First-principles data

At the harmonic transition-state theory on RPBE//rev-vdW-DF2 level, splitting of SiHCH3* into co-products CH3* and SiH* on the (0001) face of ruthenium (remark: a bond is so stretched that an adsorbate may be little more than its pieces; the barrier may be far too high, as the path may not begin at the reactant's lowest pose) shows a log10 k_fwd (s⁻¹) at 200 °C of -1.2, a log10 k_fwd (s⁻¹) at 300 °C of 1.1 and a log10 k_fwd (s⁻¹) at 400 °C of 2.8.

According to harmonic transition-state theory on optB88-vdW//rev-vdW-DF2, MoOF4* dissociation to MoF4* + O* on O/Mo(110) with an initial coverage of 8.0 O atoms/nm² (in-plane cell area 1.12 nm²) (remark: the same calculation in rev-vdW-DF2 missed its lab check on clean surfaces' barriers; the layer rearranges into a higher form than its reference, and a lower one may exist) has a log10 k_fwd (s⁻¹) at 200 °C of 12.3, a log10 k_fwd (s⁻¹) at 300 °C of 12.3, a log10 k_fwd (s⁻¹) at 400 °C of 12.4, a log10 of the reverse rate constant in s⁻¹ at 300 °C, per site at unit coverages of 6.2 and a log10 of the reactive uptake coefficient at 300 °C, excluding site blocking by the layer of 0.0.